Simulation summary

rigid-ion Morse (force field) gives BaZn<sub>2</sub>MgSi<sub>2</sub>O<sub>8</sub> (P-3) an average volume per atom of 11.8 Å3/atom.
G0W0+BSE predicts that GaAlN<sub>2</sub> (P-4m2) (ε<sub>biax</sub> = +1.6% in the (001) plane) has a real part of the complex refractive index at 589 nm with excitonic effects of 2.318.
GGA-PBEsol gives InAlS<sub>2</sub> (Ima2) an average volume per atom of 23.0 Å3/atom.
GGA-PBEsol gives In<sub>2</sub>GaAlN<sub>4</sub> (R3m) an E<sub>f</sub> of -0.41 eV/atom.
PET-OMat-S (machine-learned potential) predicts that InGaAl2N4 (R-3m) (+2% biaxial strain in the (0001) plane) has a ΔE vs. the undeformed cell of 12.84 meV/atom and a mean in-plane stress σ<sub>∥</sub> (positive = tensile) of 9.981 GPa.
HSE predicts that Nb<sub>2</sub>Cu (Fmmm) has an E<sub>f</sub> of 0.05 eV/atom.
vdW-DF3-opt1 predicts that MoSi<sub>5</sub>C<sub>6</sub> (P3m1) has an E<sub>f</sub> of -0.10 eV/atom.
GGA-PBEsol predicts that AgAlTe2 (P-4m2) has a K<sub>0</sub> of 50 GPa.
r²SCAN-L gives ScAlGe (Cmcm) a density of states within about 0.2 eV of the Fermi energy of 0.307 states/eV per atom.
optPBE-vdW predicts that Ta<sub>2</sub>CN (P3m1) (ε<sub>biax</sub> = -2% in the (0001) plane) has an average volume per atom of 13.5 Å3/atom.
PET-OMAD-S (machine-learned potential) predicts that Ga<sub>2</sub>BP<sub>3</sub> (P3m1) has a C44 of 52.53 GPa, a Poisson's ratio (Voigt–Reuss–Hill average) of 0.255, an estimated Vickers hardness (empirical correlation) of 8.619 GPa, an aggregate compressional wave velocity V<sub>P</sub> of 6.638 km/s, a S-wave velocity of the polycrystalline material of 3.806 km/s and a Debye temperature from elastic constants of 488.8 K.
r²SCAN gives V<sub>2</sub>Rh<sub>3</sub> (Immm) (under 12 GPa) an average volume per atom of 13.0 Å3/atom.